A vacancy of O next to a vacancy of O in HfZrO4 (space group Pc) (on the O site with 2 Hf + 1 Zr neighbours at a mean 2.11 Å and the O site with 2 Hf + 2 Zr neighbours at a mean 2.19 Å, net spin 0 μB at charge +2 and 1 μB at charge +1) was studied in HSE (remark: the host also self-traps holes; such energies were too low in their lab check), where its vertical emission energy if radiative (hole capture at charge +1) equals 2.66 eV and its vertical photoionization energy (hole release from charge +2) equals 5.04 eV. Ge,Sn co-doped antipolar orthorhombic Pbca ZrO₂ with 6.25% Ge and 6.25% Sn on the cation sites (zero stress, one Zr₂₈Ge₂Sn₂O₆₄ special quasirandom structure (SQS)) was studied in r2SCAN+rVV10, where its effective coordination number of O equals 3.3 and its mean bond length of O equals 2.126 Å. A complex of a N substitutional on O and a N substitutional on O in baddeleyite (ZrO₂) (charge +2, spin 1, on the O site with 3 Zr at a mean 2.09 Å and the O site with 3 Zr at a mean 2.09 Å, about C1 symmetry, nucleus: Zr with 5 O at 2.03 to 2.17 Å and 2 N at 2.23 to 2.38 Å, 2.23 Å from the atom with the most spin) was studied in PBEsol on HSE06 geometries (remark: the ground state is unsure; the isotropic part is numerically unsure by about 3 MHz; the isotropic part lacks core polarization), where its isotropic ⁹¹Zr hyperfine coupling a equals 11.6 MHz. an As dangling bond (backed by two Ga) with added SH near the interface of Al2O3 on As-terminated GaAs(001) (in the GaAs, 0.7 Å away from interface 1 with Al₂O₃, top (001) face, arsenic termination) was studied in HISS (remark: one site in one model; the site was built around H, so may be tight; a lower structure may be missing; the passivant doesn't stay bonded at the defect; the defect moves or rebonds away from this site; not checked against measurements), where its binding energy (positive if bound) relative to a free SH radical (charge 0 before and after) equals 2.57 eV, its binding energy (positive if bound) relative to a free SH radical (Fermi level at the VBM of GaAs) equals 1.37 eV, its binding energy (positive if bound) relative to a free SH radical (Fermi level at mid-gap of GaAs) equals 2.18 eV and its binding energy (positive if bound) relative to a free SH radical (Fermi level at the CBM of GaAs) equals 1.81 eV. Within r²SCAN, Th segregated to a substitutional site at the Σ5 (310)[001] STGB in fcc Ir (44-site bicrystal (narrowest width 3.9 Å, GBs 14 Å apart) with one Th per 0.23 nm² of GB, stretched normal to the GB plane at 0 K with the lateral cell vectors frozen) (remark: not checked against measurements; a rearranged structure's, as its atoms slid first; usually a few % past an instability) is found to have an ideal tensile strength (the highest normal stress) of 24.1 GPa. Within r2SCAN+rVV10//rev-vdW-DF2, the loss of one O atom from adsorbed HCHO to the Ru(0001) surface, leaving CH₂* and O*, at an oxygen precoverage of 11.8 atoms per nm² (surface cell area 1.02 nm²) (remark: not checked against measurements) is found to have a reaction energy (each species adsorbed separately) of -0.04 eV. Within r2SCAN+rVV10, perovskite CaTiO3 with 1 Bi for Ca and 1 K for Ca in 8 formula units (lowest arrangement found, stress-free, space group Pmm2, pseudocubic axes a ≤ b ≤ c) (remark: this method missed its lab check; the perovskite cell's tilts and polarity may come from its cation order; functionals give different space groups; the cell is polar, so this may be a frozen ferroelectric's response) is found to have a soft-mode frequency along a of 41 cm-1, a soft-mode frequency along b of 35 cm-1, a soft-mode frequency along c of 157 cm-1, a soft-mode share of the ionic permittivity along a of 0.41, a soft-mode share of the ionic permittivity along b of 0.90 and a soft-mode share of the ionic permittivity along c of 0.16. Within ωB97X-D3(BJ), the ligand redistribution MoI₄(g) + SiCl₄(g) → MoClI₃(g) + SiCl₃I(g) is found to have a Mo-Cl distance (new bond in the first product) of 2.22 Å, a Mo-Cl Mayer bond order (new bond in the first product) of 1.13, a Hirshfeld charge on the Mo in the first product of 0.41 e, a Si-I distance (new bond in the second product) of 2.39 Å, a Si-I Mayer bond order (new bond in the second product) of 1.24 and a Hirshfeld charge on the Si in the second product of 0.29 e. Within ωB97M-V/C-PCM//B3LYP-D4, oxidation of the Si-H bond of Si(SiH₃)(OH)₂-H by H₂O₂ in HF-containing aqueous solution, Si(SiH₃)(OH)₂-H modelling Si (1 mol dm⁻³ preassociated etchant, 3 further water molecules treated explicitly, oxidation in more than one elementary step) (remark: this method missed its lab check) is found to have a Gibbs energy of the reactant complex relative to the separated reactants (25 °C) of 21.6 kJ/mol, a Gibbs energy of the first transition state relative to the separated reactants (Si-O forms and 2 H transfers, 25 °C) of 72.0 kJ/mol, a Gibbs energy of the intermediate relative to the separated reactants (adduct, 25 °C) of 67.6 kJ/mol and a Gibbs energy of the product complex relative to the separated reactants (25 °C) of -463.3 kJ/mol. Within r2SCAN molecular dynamics, the aluminum recoil atom in cubic AlSb (space group F-43m, cubic) (PKA bonded to 4 Sb, 144-atom supercell, T = 0 K, recoil about 3° off [100] and 53° from the direction to a bonded neighbor, impact parameter 2.0 Å with the Sb atom 4.7 Å ahead, single trajectory at a PKA energy of 14.3 eV) is found to have a distance of the struck atom from its site (at 3.35 fs) of 0.34 Å, a distance of the struck atom from its site (at 5.62 fs) of 0.56 Å, a distance of the struck atom from its site (at 7.97 fs) of 0.78 Å, a distance of the struck atom from its site (at 11.68 fs) of 1.12 Å, a distance of the struck atom from its site (at 17.02 fs) of 1.56 Å and a distance of the struck atom from its site (at 24.03 fs) of 2.12 Å. Within PBEsol on HSE06 geometries, a complex of a Ga substitutional on Al and a vacant N site in 2H-AlN (charge +2, spin 1/2, about Cs symmetry, nucleus: Al with 4 N at 1.87 to 1.91 Å, 3.02 Å from the atom with the most spin, mean of 2 alike) is found to have a net spin on the atom (in its Voronoi cell) of 0.005 electrons. the surface reaction CH₃OH* → CH₂OH* + H* over Rh(111) in the presence of 1.3 adsorbed acac groups per nm² (1.57 nm² cell, acac: acetylacetonate) was studied in rev-vdW-DF2, where its C-H distance in the transition state (breaking bond) equals 1.50 Å, its magnitude of the transition state's imaginary frequency (rigid slab) equals 860 cm-1, its net Bader charge on the adsorbate in the transition state equals 0.07 e and its zero-point correction to the forward barrier equals -0.15 eV. A neutral Y atom on Al's site in AlN(000-1) under H coverage (0.75 ML H (per top-layer atom), cell area 1.00 nm²) was studied in r2SCAN+rVV10 (remark: this method missed its lab check), where its segregation energy from the sixth atomic layer to the second atomic layer (negative if favourable) equals -0.28 eV. Within r2SCAN-D4/SMD//B3LYP-D4 with no outer waters, the aqueous conversion of [VF(OH)2(H2O)3] (octahedral, triplet) to [VF(OH)2(H2O)2] (trigonal bipyramidal, triplet) (balancing H2O in the liquid state) (remark: not checked against measurements) is found to have a standard Gibbs energy change at 25 °C of -5.7 kJ/mol. a shorted FeCAP made of (001)-oriented Pca21 HfO₂ and (0001)-oriented, titanium-terminated TiB₂ electrodes (MFM stack with abrupt interfaces, single-domain FE of 8 cation layers, AlB₂-type TiB₂ strained to the FE lattice, P counted from nonpolar cubic fluorite) was studied in RPBE on r2SCAN+rVV10 geometries (remark: not checked against measurements), where its out-of-plane electric field in the film (negative if it opposes the polarization) equals -2.2 MV/cm. aqueous-phase [Ce(C₃H₂O₄)₂(H₂O)₄] (square antiprismatic, singlet, ligand bound by 4 carboxyl O; ligand, in any protonation state: malonate) was studied in B3LYP-D4/C-PCM with no outer waters, where its O-H bond length of the most positive H equals 0.971 Å, its zero-point energy equals 533.5 kJ/mol and its coordination number of Ce equals 8. Within PBEsol (partly with r2SCAN force constants) + T-matrix and Boltzmann transport, Sr on Ga's site in ZnInGaO4 (space group R3m) (ordered model, charge -1, no free-carrier scattering, 1e20 defects/cm³, averaged over directions) (remark: the same calculation in r2SCAN missed its lab check on dopants that give free carriers; the defect's scattering is probably a little low; the real, disordered material conducts heat much less well) is found to have a lattice thermal conductivity at 300 K (free paths limited by boundaries to 20 nm) of 4.49 W/(m K), a lattice thermal conductivity at 300 K (free paths limited by boundaries to 100 nm) of 7.26 W/(m K) and a lattice thermal conductivity at 300 K (free paths limited by boundaries to 1000 nm) of 11.9 W/(m K). hydrogen interstitial (H_i) in amorphous In-Hf oxide with In:Hf = 5:1 (sample #1 (155 atoms), Fermi level at the CBM, relative to ½H₂) was studied in HISS (remark: a learned potential made the glass; the activation energy is too high, to judge by measurements on In-Ga-Zn oxides), where its lowest formation energy plus long-range migration barrier (charge +1) equals 0.70 eV. Within binary-encounter-Bethe (BEB) theory on G0W0 levels//ωB97X-D3(BJ), gaseous V(NH2)2 (name: diamidovanadium) (remark: not checked against measurements) is found to have a total electron-impact ionization cross section at 8 eV of 0.0511 Å², a total electron-impact ionization cross section at 10 eV of 0.566 Å², a total electron-impact ionization cross section at 12 eV of 1.41 Å², a total electron-impact ionization cross section at 15 eV of 2.80 Å², a total electron-impact ionization cross section at 20 eV of 5.05 Å² and a total electron-impact ionization cross section at 30 eV of 7.92 Å². Within ωB97M-V/SMD//B3LYP-D4, the first transition state in the aqueous cleavage of the Al-O bond of Al(OH)2(H2O)-OAl(OH)2(H2O) (a cluster model of Al2O3) by H3PO4 (3 further explicit waters, etchant at 1 mol/L, a path on which the metal first binds the new group; at this point: Al-O forms) is found to have a Al-O Wiberg bond order (forming bond) of 0.19. Within ωB97M-V/C-PCM//B3LYP-D4, hydrolytic cleavage of the tantalum–oxygen bond of the Ta₂O₅ model compound TaO(OH)₂-OTaO(OH)₂ by H₃O⁺ in aqueous acid (hydrolytic pathway, 1 M etchant, 3 added explicit waters) (remark: this method missed its lab check; the metal has fewer neighbors than in many solids, so may react far more easily than its film; the metal may hold too few waters; ωB97M-V's barriers on metals are below measured ones; forms with a further bridge, which can be much lower, were left out) is found to have a Gibbs energy barrier at 25 °C (largest rise from the reactants or any minimum reached first) of 79.5 kJ/mol and a log10 of the Eyring rate per bond in s⁻¹ (25 °C, 1 mol/L of etchant) of -1.1. antipolar orthorhombic (Pbca) ZrO2 with Al on 12.5% of the cation sites and compensating vacancies on 3.12% of the O sites, with the dopants filling adjacent cation planes in turn, normal to the polar phase's a axis (Zr₂₈Al₄O₆₂ supercell, zero stress) was studied in HSE06 on r2SCAN+rVV10 geometries (remark: not checked against measurements; the polar phase is strongly distorted), where its energy relative to the polar Pca21 phase equals 17.7 meV per formula unit. Within RPBE, Ru-doped Σ9 (114)[1-10] symmetric tilt grain boundary in bcc W (solute concentration at the boundary of 1 atom/0.85 nm²) (remark: only its sign in r2SCAN was checked against measurements) is found to have a Rice-Wang change in the work of separation per solute atom (negative if embrittling) (solute at its most stable site on either fracture surface) of -0.28 eV. The reaction In-O-H* + InMe3 → In-O-InMe2* + CH4 (next cycle's ligand exchange; following O-H* + InMe3 → O-InMe2* + CH4 and then O-InMe2* + H2O → O-InMe(OH)* + CH4 and then O-InMe(OH)* + H2O → O-In(OH)2* + CH4; the grafted In is bonded to one O and one OH of the surface) on hydroxylated α-cristobalite SiO₂(101) (single silanols, 4.9 OH/nm²) (1.63 nm² supercell) was studied in transition-state theory on RPBE//r2SCAN+rVV10 (remark: r2SCAN+rVV10 missed its lab check on barriers; the reference surface relaxed to a lower form; the starting fragment isn't quite the equation's), where its log10 of the rate of crossing the barrier in s⁻¹ (from the gas at 1 Torr, per free site, 100 °C) equals -14.1, its log10 of the rate of crossing the barrier in s⁻¹ (from the gas at 1 Torr, per free site, 200 °C) equals -11.3, its log10 of the rate of crossing the barrier in s⁻¹ (from the gas at 1 Torr, per free site, 300 °C) equals -9.5 and its log10 of the rate of crossing the barrier in s⁻¹ (from the gas at 1 Torr, per free site, 400 °C) equals -8.1.